When monoclinic Cs3AuTe in P21/m, no. 11 is calculated with r2SCAN+rVV10, the Te 5p orbital occupancy per atom is 5.4 and the tellurium 5p band centre (filled states only, valence band top at zero) is -1.61 eV.
We ran r2SCAN+rVV10 on C$_{30}$H$_{30}$ClNO$_{6}$S in P1 and found that its N 2p orbital occupancy per atom is 3.4, its nitrogen 2p band centre (filled states only, valence band top at zero) is -5.50 eV, its S 3p orbital occupancy per atom is 1.5, its sulfur 3p band centre (filled states only, valence band top at zero) is -8.05 eV, its Cl 3p orbital occupancy per atom is 5.1 and its chlorine 3p band centre (filled states only, valence band top at zero) is -3.91 eV.
When VS$_{3}$O$_{9}$ in Cc is calculated with r2SCAN+U, the V 3d orbital occupancy per atom is 3.2, the vanadium 3d band centre (filled states only, valence band top at zero) is -1.10 eV, the S 3p orbital occupancy per atom is 1.5, the sulfur 3p band centre (filled states only, valence band top at zero) is -7.22 eV, the O 2p orbital occupancy per atom is 4.6 and the oxygen 2p band centre (filled states only, valence band top at zero) is -4.99 eV.
When SrEuNiO$_{2}$Br$_{2}$ in I4mm is calculated with r2SCAN+U, the O 2p orbital occupancy per atom is 5.2, the oxygen 2p band centre (filled states only, valence band top at zero) is -4.47 eV, the Br 4p orbital occupancy per atom is 5.5 and the bromine 4p band centre (filled states only, valence band top at zero) is -5.16 eV.
When Cu6AlSn in P-6m2 is calculated with r2SCAN meta-GGA, the Sn 5p orbital occupancy per atom is 3.3 and the E$_{F}$-referenced center of mass of the occupied Sn 5p partial DOS is -4.29 eV.
We ran r2SCAN+rVV10 on Cs$_{3}$LaY$_{2}$Se$_{6}$ in C2/m and found that its Cs 5p orbital occupancy per atom is 6.0, its cesium 5p band centre (filled states only, valence band top at zero) is -8.12 eV, its La 5d orbital occupancy per atom is 1.7, its La 4f orbital occupancy per atom is 0.2, its lanthanum 4f band centre (filled states only, valence band top at zero) is -0.75 eV and its Y 4d orbital occupancy per atom is 1.7.
We ran r2SCAN+rVV10 on Co$_{2}$MnTe$_{6}$ in C2/m and found that its Co 3d orbital occupancy per atom is 8.0, its E$_{F}$-referenced center of mass of the occupied Co 3d partial DOS is -1.64 eV, its Mn 3d orbital occupancy per atom is 5.6, its E$_{F}$-referenced center of mass of the occupied Mn 3d partial DOS is -3.31 eV, its Te 5s orbital occupancy per atom is 1.9 and its E$_{F}$-referenced center of mass of the occupied Te 5s partial DOS is -11.41 eV.
We ran r2SCAN meta-GGA on Y2TiIr2 in C2/c and found that its Y 4d orbital occupancy per atom is 2.0, its E$_{F}$-referenced center of mass of the occupied Y 4d partial DOS is -2.45 eV, its Ti 3d orbital occupancy per atom is 2.8, its E$_{F}$-referenced center of mass of the occupied Ti 3d partial DOS is -2.17 eV, its Ir 5d orbital occupancy per atom is 8.0 and its E$_{F}$-referenced center of mass of the occupied Ir 5d partial DOS is -3.11 eV.